Computed values

With GGA-PBE, we obtain for a neutral gallium vacancy defect (Vac_Ga) (next to 1 Ga, 2 S and 1 Se) in a sheet of Ga2SeS (supercell of 36 atoms) (remark: doubtful) an electron affinity (EA) of 5.7 eV.
With HSE06@PBE, we obtain for a (010) surface slab of indium(I) iodide (InI) (≈12 Å thick, In → Na substitution at the outermost In sites) an electron affinity (EA) of 2.5 eV.
Calculations on a (10-11) slab of Y2TeO6 [#148] (d_slab = 4.9 Å) with GGA-PBE yield an electron affinity (EA) of 2.9 eV.
Calculations on a substitutional zinc impurity at the gallium site (Zn_Ga) (site 1 of 4) in a sheet of In2Ga4SeS5 (site fraction 1/12) with GGA-PBEsol yield an electron affinity (EA) of 5.6 eV.